At the PBEsol0 level, CdCu2SiS3Se (Cm, no. 8) shows a theoretical direct band gap of 2.686 eV.
At the GGA-PBEsol level, ZnCu2SiSSe3 (P1, no. 1) shows an electron band mass of 0.12 mₑ.
At the r2SCAN+D3(BJ) level, titanium nitride bromide (R-3m, no. 166) shows a harmonic average of the effective mass of holes over crystal directions of 1.096 mₑ.
According to DD-PBE0, C2H2N6O4 (P21/c) (at 2 GPa) has a theoretical E_g of 6.48 eV.
At the TPSSh level, BaCaTe2 (P4/mmm) shows a theoretical direct band gap of 2.186 eV.
At the r2SCAN+D3(BJ) level, Zr3Br2Cl4 (P3m1, no. 156) shows an electron band mass of 0.70 mₑ.
According to TM, MgCaSr2Cl8 (Cmmm, no. 65) has a theoretical direct band gap of 4.905 eV.
At the rev-vdW-DF2 level, Mo2W2SeTe7 (P3m1, no. 156) shows a volume of 24.8 Å³ per atom.
At the PET-MAD-S 1.6 (machine-learned potential) level, ordered Sb2Se0.5Te2.5 (Imm2, no. 44) (under 4.5 GPa pressure) shows a volume of 28.6 Å³ per atom.
According to r²SCAN, Ga2Al2N3P (Cm) (+2% uniaxial strain along [001], other dimensions held) has a mean nearest-neighbour distance of 1.989 Å, a minimum first-shell coordination distance d_min of N of 1.921 Å and a longest N–X distance (X = first-shell neighbor) of 2.188 Å.
At the DFT-LDA level, NiCs2TeO6 (P-3m1, no. 164) shows a theoretical E_g of 1.34 eV.
At the r²SCAN level, rock-salt zinc telluride shows a DOS near E_F (about ±0.2 eV) of 0.468 states/eV per atom and an average electron speed at the Fermi level of 6.089 10⁵ m/s.
Experiment gives Ni2B (I4/mcm) a formation enthalpy of -63.8 kJ/mol (tetragonal, 298 K). At the BEEF-vdW level, dinickel boride (I4/mcm, no. 140) shows a formation enthalpy of -0.27 eV/atom.
According to HSE, HfBaAsPO8 (Cm, no. 8) ((100)-plane biaxial strain: +2.4%, cell clamped out of plane) has an electron band mass of 0.64 mₑ.
According to DFT-LDA, MoW2SiC4 (P3m1, no. 156) (P3m1-type order, 40% pairs of dissimilar atoms) (remark: doubtful: it includes the strain energy of another functional's geometry) has a total energy minus that of the P3m1 configuration in which 20% of pairs are unlike of -2.467 meV/atom.
At the DFT-LDA level, Co2VSi2 (I4/mmm) shows a volume of 11.8 Å³ per atom.
According to SevenNet-l3i5+D3(BJ) (machine-learned potential), Zn3SiS2F6 (P-3m1, no. 164) has a second-order elastic constant C11 of 69.78 GPa, a second-order elastic constant C12 of 75.07 GPa, a second-order elastic constant C13 of 13.26 GPa, a second-order elastic constant C33 of 32.57 GPa and a second-order elastic constant C44 of -6.43 GPa.
At the AM05 level, TaMoAuAl5 (Pmm2) shows a volume of 15.4 Å³ per atom.
At the GGA-PBEsol level, ordered Mg0.25Zn0.75Te (P3m1, no. 156) shows a formation enthalpy of -0.49 eV/atom.
According to r²SCAN, AgNaIn2Te4 (I-4) (on the lattice of AgCuIn2Te4) has a mean nearest-neighbour distance of 2.730 Å and an average Na-site bond length (4 nearest neighbors) of 2.826 Å.
According to HSE, Sr3GeO (Pnma, no. 62) (remark: doubtful: the k-mesh, or the interpolation on it, may be too coarse) has a theoretical direct band gap of 0.860 eV.
At the r²SCAN level, Ga3In3PSb5 (Pmm2, no. 25) shows a longest Sb–X distance (X = first-shell neighbor) of 3.624 Å.
At the r²SCAN level, MgCdS2 (P3m1) shows a volume of 24.0 Å³ per atom.
According to MACE-MPA-0 (machine-learned potential), Mg3BaO4 (Cmmm, no. 65) (remark: without LO-TO splitting) has a top zone-centre optical mode of 560 cm-1.
At the DFT-LDA level, HgK2SiSe4 (I-42m, no. 121) shows a volume of 25.1 Å³ per atom.
At the PBEsol+D3 level, Na3Cl2Br (P-3m1) shows a harmonic average of the effective mass of holes over crystal directions of 1.141 mₑ.
According to HSE, Pb2BaTe3 (P-3m1, no. 164) (+0.5% biaxial strain parallel to (0001)) has a theoretical direct band gap of 1.782 eV and a median of the energy distribution of optical transitions of 3.553 eV.
At the r²SCAN level, ordered In0.6Al0.4As (R3m, no. 160) (same cell size and shape as In3Al2Sb5) shows an optical reflectivity at a wavelength of 589 nm of 41.15 %, a RI at 589 nm of 3.607, an extinction coefficient at 589 nm of 1.814, a RI at 193 nm of 0.956 and an extinction coefficient at 193 nm of 2.050.
According to GGA-PBEsol, Ca2IrZnC (P4/mmm) (at 10 GPa) has a theoretical E_g of 0.00 eV.
According to HSE, Zn2PbK2S4 (C2/m, no. 12) has an average K-site bond length (14 nearest neighbors) of 3.628 Å.
At the optPBE-vdW level, krypton(II) fluoride (Fm-3m, no. 225) (under 4 GPa pressure) (remark: doubtful: a missing or small moment may come from starting with too little spin, or none) shows a DOS near E_F (about ±0.2 eV) of 2.772 states/eV per atom and an average electron speed at the Fermi level of 1.064 10⁵ m/s.
According to DD-RSH-CAM+SOC, Zn2PbO3 (Immm, no. 71) has a theoretical direct band gap of 3.025 eV.